Simulation summary

β-Si₃N₄(0001) with a mixed termination of 6.0 OH nm⁻² and 6.0 NH nm⁻², etch step (*N)2(*NH)SiF + HF(g) + H2O(g) → (*N)2SiF2···*NH2 + H2O(g) (HF adding across the Si-N back bond (to *NH), with H2O as the proton's relay), cell area 1.50 nm² by r2SCAN+rVV10 (remark: this method missed its lab check on barriers; a higher saddle may lie on the way; a lower path may exist; the surface is metastable, as it has a lower form) => activation energy from the adsorbed state 1.57 eV, saddle-point energy relative to the separated-reactant asymptote 0.38 eV, E(TS) − E(adsorbed products) 0.72 eV
tantalum silicide (TaSi₂) [No. 180] by r2SCAN => lattice constant a 4.777 Å, unit-cell parameter c 6.556 Å [measured: a = 4.784 Å (hexagonal)]
bare W(110) versus amorphous Si₃N₄ with 4.3 NH₂ and 4.3 NH per nm², initial uptake of MoCl5 after the inhibitor C6H6 (100 Pa; a full layer wherever it stays), P_prec = 10 Pa by transition-state theory on optB88-vdW//r2SCAN+rVV10 (no better than guessing on published processes) (remark: r2SCAN+rVV10 missed its lab check on sticking probabilities; first steps on ideal surfaces, not a film's selectivity; one patch of a glass that a learned potential made; the slab has a lower form; this approach missed its lab check on selectivity; uptake on Si3N4 may be too high; uptake on W(110) is rough) => log10(R_W(110)/R_Si₃N₄) for uptake at 400 °C -5.9
a-HfO₂ with 6.7 F/nm², reaction Hf(hfac)2* + F* + Hhfac(g) → Hf(hfac)3* + HF(g) at a top Hf atom (originally bonded to 5 F and 1 O), 1.19 nm² supercell by HSE06-D3(BJ)//r2SCAN+rVV10 (remark: not checked against measurements; a state may be metastable; crowded by its periodic images; one patch of a glass that a learned potential made; the surface is metastable, as it has a lower form) => reaction energy for uptake of the ligand 0.05 eV
amorphous Ta₂O₅ film surface with an areal OH density of 4.7/nm², HfCl4 adsorbed on a full inhibitor layer of (dimethylamino)trimethylsilane (bound by SiMe3(NMe2) + H* → SiC3H9* + C2H7N; 3.9 per nm²), surface cell area 1.27 nm² by transition-state theory on r2SCAN+rVV10 (remark: not checked against measurements; one patch of a glass that a learned potential made; the slab has a lower form; with estimated vibrations) => lg(k_des/s⁻¹), molecular desorption, T = 150 °C 12.9
zinc-blende Ge₀.₅Si₀.₅, Fe interstitial, chemically ordered model, uncharged defect, 2 unpaired e⁻ by PBEsol (partly with r2SCAN force constants) + T-matrix and Boltzmann transport (remark: the same calculation in r2SCAN missed its lab check; leaves out scattering by the defect's spin or reorientation; from a small supercell, whose images affect the defect strongly; the real, disordered material conducts heat much less well) => threshold defect concentration (10% decrease in lattice thermal conductivity κ_lat, 300 K) 1.2e+19 cm^-3, threshold defect concentration (50% decrease in lattice thermal conductivity κ_lat, 300 K) 1.7e+20 cm^-3
VOBr⁻(g) → VO⁻(g) + Br(g) by ωB97M-V//ωB97X-D3(BJ) (remark: not checked against measurements) => dissociation energy D_0 4.44 eV
aqueous cleavage of the Si-Si bond of SiF-Si across the dimer of a nine-atom cage cut from Si(100) and capped with H (a cluster model of silicon) by HF, 3 extra explicit H2O, [etchant] = 1 M, associative pathway by LC-ωPBE-D3(BJ)/SMD//B3LYP-D4 (remark: this method missed its lab check; in ωB97M-V/SMD it lies below a neighboring minimum, so is no barrier from that side) => ΔG‡ for H transfer via TS3 measured from the separated reactants at 25 °C 70.9 kJ/mol
wurtzite ZnO, N substitutional on O, charge 0, spin 1/2, about Cs symmetry, nucleus: O with 4 Zn at 1.96 to 1.98 Å, 3.27 Å from the atom with the most spin, mean of 2 alike by DD-PBE0 on HSE06 geometries (remark: its structure isn't quite that of the measured centre) => ¹⁷O isotropic hyperfine coupling constant 1.15 MHz, b(¹⁷O) in A∥ = a + 2b -1.18 MHz, ¹⁷O NQCC -0.28 MHz, net spin within the atom's Voronoi cell 0.004 electrons
reaction Ti(CH3)2Cp2* + H* → Ti(CH3)Cp2* + CH4* on Si-terminated C54-TiSi2(111) by harmonic transition-state theory on optB88-vdW//rev-vdW-DF2 (remark: the same calculation in rev-vdW-DF2 missed its lab check on barriers) => log10 of the site-normalized forward rate constant in s⁻¹ at unit coverages, 200 °C 1.7, log10 of the site-normalized forward rate constant in s⁻¹ at unit coverages, 300 °C 3.6, log10 of the site-normalized forward rate constant in s⁻¹ at unit coverages, 400 °C 5.0, log10(k_rev/s⁻¹) at 300 °C, per site at unit coverages -6.6
bare Si(100), with buckled dimers (p(2×2)), band of the Si-O stretch of O bonded to Mo and Si (mixed with the Mo-O stretch of O bonded to Mo and Si; one mode per cell) at the reacting site after the step MoO2Cl2 → MoO2Cl* + Cl*, 1.2 nm² cell by r2SCAN+rVV10 (remark: the product may have lower forms) => mean length of the bonds involved in the stretch 1.676 Å, longitudinal interatomic force constant (Cartesian IFC) of the bond 18.5 eV/Å², fraction of the band's vibrational character from the assigned motion 78 %
low-density a-InGaZnO₄ model with ρ = 4.75 g·cm⁻³, O atom (bonded to 1 In and 2 Ga; 3.49 Å from the defect) at interstitial H (charge +1; as a hydroxyl; nearest metals Ga at 2.6 Å, In at 2.8 Å, Ga at 2.9 Å, Zn at 3.0 Å and Zn at 3.4 Å) by r2SCAN (remark: not checked against measurements; a learned potential made the glass; without the cell's charged background, about 0.2 eV higher per unit of positive charge; with the core hole its sign may differ) => ΔEB(O 1s, initial state) with respect to the pristine-film O average 0.18 eV, initial-state chemical shift of the O 1s XPS binding energy from the same atom's defect-free value 0.48 eV
wurtzite AlN with Mg on 16.7% of the cation sites and Ta on 8.33% of the cation sites, stress-free, one quasi-random Al36Mg8Ta4N48 cell by r2SCAN (remark: the same calculation in r2SCAN+rVV10 missed its lab check) => high-frequency dielectric constant perpendicular to the c axis 4.55, extraordinary component of the high-frequency dielectric tensor, E ∥ c 4.80
gas-phase DEA reaction SbO₂F + e⁻ → SbO₂⁻ + F by r2SCAN-D4//ωB97X-D3(BJ) (remark: not checked against measurements) => thermochemical threshold at 0 K 0.28 eV
H-covered AlN(000-1), reaction In(CH3)3(g) + H* → In(CH3)2* + CH4(g) (exchange with a surface group; the molecule's C atom bonds to the surface group's H atom, and the rest of the molecule stays on the surface) at a surface N atom, H on three top atoms in four, 1.00 nm² cell by r2SCAN+rVV10 => qB(reacting N, TS) -2.31 e, qB(reacting H, TS) 0.34 e, qB(reacting In, TS) 1.36 e, qB(reacting C, TS) -0.38 e
dissociative electron ionisation of isolated BH(PH₃) (products: BH, PH₃⁺, 2 e⁻) by CCSD(T)//ωB97X-D3(BJ) (remark: not checked against measurements) => thermochemical threshold at 0 K 10.48 eV
amorphous indium gallium oxide with an atomic In:Ga ratio of 3:1, O atom (bonded to 2 In and 1 Ga; 3.97 Å from the defect) at interstitial H (charge -1; as a hydroxyl; nearest metals In at 2.7 Å, In at 2.7 Å, In at 2.7 Å, In at 2.8 Å and In at 2.9 Å) by r2SCAN (remark: such values missed their lab check; a learned potential made the glass; it may ionize in a larger cell; metals trap two of the electrons, and in HSE06 such forms are almost never as stable as charge +1) => ¹⁷O quadrupole coupling C_Q (eQV_zz/h) 5.83 MHz, electric-field-gradient (EFG) asymmetry η 0.17
the reaction C2H4* → CH2CH* + H* on Si-terminated ZrSi2(021) (axes c < a < b) by optB88-vdW//rev-vdW-DF2 (remark: not checked against measurements) => reaction energy with each species adsorbed separately -0.35 eV
bare CoSi2(111), ending in a Si-Co-Si trilayer, surface Co atom (bonded to 7 Si, and to C of the adsorbate; 0.5 Å below the adsorbate-free surface's top heavy atom) beside reacted CF2 (split into CF (on Co and Si) and F (on Si)), coverage 0.91 per nm² by RPBE ΔSCF on r2SCAN+rVV10 geometries (remark: its lab check passed, but had no case like this; other products may be lower) => Co 2p3/2 core-level shift with respect to the substrate line -0.23 eV
NH₂* on Ni/Si-terminated NiSi(111), supercell area of 1.16 nm² by optB88-vdW//rev-vdW-DF2 (remark: not checked against measurements; the surface itself rearranges; at best metastable in rev-vdW-DF2) => adlayer formation energy per adsorbate at 13.8/nm², with gaseous NH₃ and H₂ as reference states -0.34 eV
beta-SiC, Na substitutional on C, atoms exchanged with reservoirs of the pure elements by r2SCAN with HSE06 band edges (remark: not converged with the cell's size; not checked against measurements) => formation energy with the Fermi level at midgap 7.88 eV, favoured charge state with the Fermi energy at the middle of the band gap 2 e
gaseous PbS2, name: lead disulfide by r2SCAN-D4//ωB97X-D3(BJ) (remark: not checked against measurements) => IP_vert 9.24 eV, adiabatic ionisation potential (AIP) 9.27 eV, VEA 1.26 eV, EA_adiab 2.53 eV, vertical electron detachment energy of the anion 3.16 eV
MoCl₄(g) + 4 BH₃(g) → Mo(s) + 4 BH₂Cl(g) + 2 H₂(g) by RPBE//rev-vdW-DF2 (remark: this method missed its lab check, putting depositions too far uphill) => electronic energy of reaction -2.84 eV, ΔG at 200 °C with each gas at 1 bar -3.39 eV, ΔG at 300 °C with each gas at 1 bar -3.49 eV, ΔG at 400 °C with each gas at 1 bar -3.59 eV
non-crystalline Ga₂O₃, O atom (bonded to 3 Ga; 2.55 Å from the defect) at an O vacancy holding one H (charge -1; as H on metal; the missing O was bonded to 3 Ga; nearest metals Ga at 1.6 Å, Ga at 1.6 Å, Ga at 2.1 Å, Ga at 3.3 Å and Ga at 3.4 Å) by HSE06 on r2SCAN geometries (remark: such values missed their lab check; a learned potential made the glass; metals trap two of the electrons, and in HSE06 such forms are almost never as stable as charge +1; the sign means little, as η is near 1) => ¹⁷O quadrupole coupling C_Q (eQV_zz/h) -5.35 MHz